Computed values

Sc3Te (Pnma)
functional: r²SCAN
Sc 3d PDOS at EF (states/eV/Sc atom): 0.45
Te 5s PDOS at EF (states/eV/Te atom): 0.003
Te 5p PDOS at EF (states/eV/Te atom): 0.016

Rh2IrZn5 (I4/mmm)
functional: r²SCAN
interband ε2 at 3 eV: 9.0
interband ε2 at 5 eV: 11

Cu3NiPd (P-1)
functional: r²SCAN
Pd quadrupolar coupling magnitude: 31.0 MHz
maximum palladium nuclear quadrupole resonance (NQR) frequency: 9.21 MHz

Co2MoZn2 (Cmmm)
functional: r²SCAN
largest sphere-integrated spin magnetic moment: 1.43 μ_B

AgBr6Cs2V (Fm-3m)
functional: r2SCAN+U+rVV10
CBM effective mass: 45.00 mₑ

MnIr6Al5 (Cmmm)
functional: r²SCAN
volume per atom: 13.5 A^3/atom

AlInS4Sr (Cmcm)
functional: r2SCAN+rVV10
E_above_hull: 97 meV/atom
E_coh per atom: 4.35 eV per atom
density ρ: 3.29 g/cm^3

AgF6H3 (P-1)
functional: r2SCAN+rVV10
me* at 2° from [110]: 1.6 mₑ
me* at 10° from [1−10]: 5.0 mₑ
effective mass of electrons at an angle of 2° to the normal of the ab plane: 41 mₑ

Ag2As2BaSr (P-3m1)
functional: HSE06
calculated direct gap Eg^dir: 0.58 eV
calculated energy gap including spin-orbit interaction: 0.51 eV
calculated direct gap Eg,dir with spin-orbit coupling included: 0.51 eV

AgCl6Pu (R-3)
functional: r2SCAN+rVV10
volume per atom: 26.0 A^3/atom

InLa2Pt (Cmcm)
functional: r²SCAN
calculated energy gap including spin-orbit interaction: 0.00 eV

MnO5PbPu (P-1)
functional: r2SCAN+U
formation energy per atom: -2.16 eV per atom